the gas-phase ion-pair formation e⁻ + S(OH)(OtBu) → S(OtBu)⁺ (as loosely held pieces) + OH⁻ + e⁻ / r²SCAN-D4//ωB97X-D3(BJ) (remark: not checked against measurements) / thermodynamic energy threshold E_thr at 0 K: 9.00 eV
the gas-phase ion-pair formation e⁻ + MoCl5(thf) → MoCl4(thf)⁺ + Cl⁻ + e⁻, thf: tetrahydrofuran / B2GP-PLYP-D3(BJ)//ωB97X-D3(BJ) (remark: not checked against measurements) / thermodynamic energy threshold E_thr at 0 K: 6.27 eV
gas-phase dissociative ionization e⁻ + Si(NMe2)3(OEt) → Si(NMe2)2(OEt) + NMe2⁺ (rearranged) + 2 e⁻ / ωB97M-V//ωB97X-D3(BJ) (remark: not checked against measurements) / thermodynamic energy threshold E_thr at 0 K: 10.14 eV
gas-phase dissociative ionization e⁻ + Ti(SiMe3)(OMe)3 → Ti(OMe)3 + SiMe3⁺ + 2 e⁻ / ωB97M-V//ωB97X-D3(BJ) (remark: not checked against measurements) / thermodynamic energy threshold E_thr at 0 K: 8.03 eV
gas-phase ion-pair formation e⁻ + SeCl(OSiMe3) → SeCl⁻ + OSiMe3⁺ (rearranged) + e⁻ / ωB97M-V//ωB97X-D3(BJ) (remark: not checked against measurements) / thermodynamic energy threshold E_thr at 0 K: 6.37 eV
gas-phase dissociative electron attachment e⁻ + WCl4(OiPr)2 → WCl3(OiPr)2⁻ + Cl / r²SCAN-D4//ωB97X-D3(BJ) (remark: not checked against measurements) / thermodynamic energy threshold E_thr at 0 K: 0.92 eV
gas-phase dissociative electron capture by Co(OAc)3 to give OAc and the rearranged Co(OAc)2⁻ anion / B2GP-PLYP-D3(BJ)//ωB97X-D3(BJ) (remark: not checked against measurements; spin-contaminated) / thermodynamic energy threshold E_thr at 0 K: 0.85 eV
reaction BCl2(NiPr2)(g) + e⁻ → BCl(NiPr2)⁺(g) + Cl⁻(g) + e⁻ / r²SCAN-D4//ωB97X-D3(BJ) (remark: not checked against measurements) / thermodynamic energy threshold E_thr at 0 K: 7.31 eV
gas-phase ion-pair formation e⁻ + FeCp(SiH3)(CO)2 → Fe(SiH3)(CO)2⁺ (rearranged) + Cp⁻ + e⁻ / B2GP-PLYP-D3(BJ)//ωB97X-D3(BJ) (remark: not checked against measurements; the double hybrid and the other functionals disagree) / thermodynamic energy threshold E_thr at 0 K: 11.08 eV
gas-phase dissociative ionization e⁻ + AsH(NEtMe)2 → As(NEtMe)2 + H⁺ + 2 e⁻ / ωB97M-V//ωB97X-D3(BJ) (remark: not checked against measurements) / thermodynamic energy threshold E_thr at 0 K: 16.32 eV
the gas-phase dissociative electron attachment e⁻ + SbH(iPr)2 → SbH(iPr)⁻ + iPr / CCSD(T)//ωB97X-D3(BJ) (remark: not checked against measurements) / thermodynamic energy threshold E_thr at 0 K: 0.99 eV
gas-phase ion-pair formation e⁻ + La(NH2)(OEt)2 → La(NH2)(OEt)⁺ + OEt⁻ + e⁻ / ωB97M-V//ωB97X-D3(BJ) (remark: not checked against measurements) / thermodynamic energy threshold E_thr at 0 K: 7.84 eV
the gas-phase dissociative electron attachment e⁻ + BMe3(NHMe2) → BMe2(NHMe2)⁻ (as loosely held pieces) + CH3 / PBE0-D3(BJ)//ωB97X-D3(BJ) (remark: not checked against measurements) / thermodynamic energy threshold E_thr at 0 K: 4.69 eV
gas-phase dissociative ionization e⁻ + SnH2(NMe2)2 → SnH2(NMe2) + NMe2⁺ (rearranged) + 2 e⁻ / PBE0-D3(BJ)//ωB97X-D3(BJ) (remark: not checked against measurements) / thermodynamic energy threshold E_thr at 0 K: 8.17 eV
gas-phase dissociative ionization e⁻ + VCl3(SMe) → VCl3 + SMe⁺ (rearranged) + 2 e⁻ / r²SCAN-D4//ωB97X-D3(BJ) (remark: not checked against measurements) / thermodynamic energy threshold E_thr at 0 K: 10.61 eV
gas-phase dissociative electron attachment e⁻ + Zr(GeH3)(NMe2)3 → Zr(NMe2)3 + GeH3⁻ / PBE0-D3(BJ)//ωB97X-D3(BJ) (remark: not checked against measurements) / thermodynamic energy threshold E_thr at 0 K: 1.31 eV